DFT results

r²SCAN molecular dynamics predicts that the recoil ejection of MoO from the surface of Mo(110), with half a layer of O in threefold hollows (2×1), then modified (added F: 7.2 per nm²) (kick along the outward normal to the group MoO as a whole with ligands that it shared with its neighbours, which has 10 Mo-Mo, 1 Mo-F, 1 Mo-O and 2 O-Mo bonds to the surface and whose Mo lies 1.42 Å below the highest atom, 1.12 nm² cell at 0 K, one trajectory after a recoil of 15.35 eV, the departing fragment being the kicked atoms with any ligands that hung on them, less any that have broken away) has a greatest force pulling the departing fragment back of 9.71 eV/Å and a rise of the departing fragment at the greatest force of 0.50 Å. optB88-vdW//rev-vdW-DF2 gives MoO2Br2 adsorbed on Si-terminated tetragonal MoSi2(112) precovered with 16.9 Si per nm² (1.24 nm² cell) (remark: the same calculation in rev-vdW-DF2 missed its lab check on clean surfaces; the surface itself rearranges; the layer rearranges into a lower form than its reference; the layer has a lower arrangement that the search missed) an adsorption energy (negative if bound) of -2.60 eV. r²SCAN+rVV10//rev-vdW-DF2 predicts that H2 adsorbed on Al/Ni-terminated NiAl(110) precovered with 14.9 H per nm² (0.94 nm² cell) (remark: the same calculation in rev-vdW-DF2 missed its lab check on clean surfaces) has an adsorption energy (negative if bound) of -0.10 eV and a change in adsorption energy from the clean surface (positive if weaker) of -0.06 eV. r²SCAN on HSE06 geometries predicts that the Sc-Ti pair (Sc(Mg)–Ti(Mg)) in magnesia (MgO) (charge 0, spin 3/2, about C2v symmetry, nucleus: O with 5 Mg at 2.03 to 2.11 Å and 1 Ti at 2.21 Å, 2.21 Å from the atom with the most spin, mean of 2 alike) (remark: in a test radical the isotropic part was over 25% off the all-electron value) has an isotropic ¹⁷O hyperfine coupling a of -1.97 MHz and an axial ¹⁷O hyperfine coupling b (A∥ = a + 2b) of 1.06 MHz. GGA-PBEsol predicts that substitutional Sc on the Ag site at the 1/2⟨110⟩ edge dislocation in elemental silver (Ag) (space group Fm-3m) (b = 1/2⟨110⟩, line direction ⟨112⟩, slip plane (111), defect spacing of 9.9 Å along the line) has a distance from Sc to its nearest atom (in the bulk) of 2.88 Å and a Löwdin charge of Sc (in the bulk) of 0.14 e. r²SCAN+rVV10 predicts that a (0001)-cut slab of B4 (wurtzite, P63mc) GaN with 7 cationic layers and vacuum on both sides (2×2 cell of 35 Å², terminated by 3 OH⁻ (positive face) and 3 H⁺ (negative face), with 1 Ga replaced by Y in the surface cation layer at the negative face) (remark: not checked against measurements) has a solution energy (taking up rock-salt YN and giving off wurtzite GaN) of 2.025 eV per Y. r²SCAN gives interstitial Fe in NbSi2 (space group P6222) (remark: not checked against measurements) a solution energy (against bulk Fe) of 1.81 eV. PBEsol on HSE06 geometries predicts that an O vacancy (charge +2; 2.1 Å into the amorphous Al2O3 from the interface; nearest its centre are Al at 2.2 Å, O at 2.4 Å and O at 2.5 Å) in a stack of amorphous Al2O3 on an amorphous In3GaZn2O8 substrate (remark: atoms' shifts narrowly missed their lab check; one small model of the interface; includes a wider rearrangement of the stack; atoms move off their sites) has an initial-state O 1s binding-energy shift caused by the defect (one atom 3.2 Å from the defect's centre) of -0.03 eV, an initial-state O 1s binding-energy shift caused by the defect (one atom 3.3 Å from the defect's centre, the lower in value of 2 sorts there) of 0.11 eV, an initial-state O 1s binding-energy shift caused by the defect (one atom 3.3 Å from the defect's centre, the higher in value of 2 sorts there) of 0.19 eV, an initial-state Al 2p binding-energy shift caused by the defect (one atom 3.4 Å from the defect's centre) of 0.05 eV and an initial-state Ga 2p binding-energy shift caused by the defect (one atom 3.4 Å from the defect's centre) of -0.04 eV. HISS gives a Si dangling bond (backed by two Si and one O) near the interface of HfSiO4 on Si(001) (0.7 Å into the Si from interface 1, the upper (001) face of Si against HfSiO4, total charge -1, reaction: Si-H + H in a bond of the channel → bare Si + H2) (remark: one path at one site in one model; the bonds that change differ from those named; the reactants have a lower arrangement; the same calculation in HSE06 missed its lab check) a forward barrier of 1.11 eV and a reaction energy (final less initial state) of 0.77 eV. LAK on r²SCAN geometries gives a Ga atom (bonded to 4 O; 3.26 Å from the defect) at interstitial H (charge -1; as a hydroxyl; nearest metals Zn at 2.3 Å, Zn at 2.5 Å, Zn at 2.5 Å, Zn at 2.6 Å and Ga at 2.9 Å) in amorphous mixed oxide of indium, gallium and zinc in the atomic proportions 1:1:4 (remark: such values missed their lab check; a learned potential made the glass; it may ionize in a larger cell; metals trap two of the electrons, and in HSE06 such forms are almost never as stable as charge +1; includes a lasting rearrangement of the glass) a quadrupole coupling C_Q of ⁷¹Ga of -20.0 MHz. r²SCAN ΔSCF predicts that the C-Cl pair (C(Al)–Cl(O)) in α-aluminium oxide (charge 0, atom: C with 2 O at 1.39 to 1.41 Å, 1 Cl at 2.01 Å and 1 Al at 2.17 Å, part of the defect) (remark: such values missed their lab check; less sure, as charge may have moved towards the hole) has a core-level C 1s binding-energy shift (relative to C on Al's site at charge +1) of -4.05 eV and a final-state (screening) part of the C 1s shift (relative to C on Al's site at charge +1) of -0.21 eV. r²SCAN + T-matrix and Boltzmann transport predicts that vanadium on the Zn site in zinc(II) oxide (ZnO) (defect charge +1, spin moment 2 μ_B, concentration 1·10²⁰ cm⁻³, neglecting scattering by free electrons and holes) (remark: this method missed its lab check on dopants that give free carriers; the defect's scattering is probably a little low; leaves out scattering by the defect's spin or reorientation; the longest shear waves are probably too slow) has a mean phonon-defect scattering rate (0.5 THz) of 0.016 ns⁻¹ and a mean phonon-defect scattering rate (1 THz) of 0.16 ns⁻¹. RPBE on r²SCAN geometries predicts that Al on the Rh site (Al(Rh)) in rhodium monosilicide (RhSi) (space group Pnma) (chemical-potential range limited by precipitation of the pure elements or by vacancies forming spontaneously, without other compounds as competing phases) (remark: not checked against measurements) has a solution energy (Rh-rich, Al from bulk Al) of 1.60 eV and a solution energy (Si-rich, Al from bulk Al) of 0.02 eV. r²SCAN molecular dynamics predicts that one impact of a neutral 25 eV He atom on clean W(100) surface (θ = 0° from the surface normal, impact parameters b_1 = 1.18 Å and b_2 = 1.79 Å (both top-layer W), T_slab = 0 K, depth = 0 at the topmost host atom, negative above) (remark: one trajectory, not a mean) has a distance from the projectile to its nearest atom (at 12.5 fs) of 1.36 Å, a distance from the projectile to its nearest atom (at 15.3 fs) of 1.24 Å, a distance from the projectile to its nearest atom (at 30.4 fs) of 1.07 Å, a distance from the projectile to its nearest atom (at 46.3 fs) of 1.31 Å, a distance from the projectile to its nearest atom (at 87.4 fs) of 1.27 Å and a distance from the projectile to its nearest atom (at 140.3 fs) of 1.50 Å. ωB97M-V//ωB97X-D3(BJ) predicts that the homogeneous gas-phase protolytic reaction between TaH3(CH3O)2 and H2 producing TaH4(CH3O) and CH3OH (remark: this method missed its lab check on transition metals' reaction enthalpies) has a reaction enthalpy at 298 K of 200.0 kJ/mol, a Gibbs energy of reaction at 100 °C and 1 bar of 183.5 kJ/mol, a Gibbs energy of reaction at 200 °C and 1 bar of 178.4 kJ/mol, a Gibbs energy of reaction at 300 °C and 1 bar of 173.3 kJ/mol and a Gibbs energy of reaction at 400 °C and 1 bar of 168.3 kJ/mol. r²SCAN gives an O atom (bonded to 2 In, 1 Ga and 1 Zn; to 1 In, 1 Ga and 1 Zn without the defect; 3.75 Å from the defect) at an O vacancy holding one H (charge +1; as H on metal; the missing O was bonded to 1 Ga and 2 Zn; nearest metals Ga at 1.8 Å, Zn at 1.9 Å, Zn at 2.1 Å, Zn at 2.9 Å and Ga at 3.3 Å) in amorphous mixed oxide of indium, gallium and zinc in the atomic proportions 2:1:3 (remark: such values missed their lab check; a learned potential made the glass) a quadrupole coupling C_Q of ¹⁷O of 3.38 MHz and a field-gradient asymmetry η of 0.34.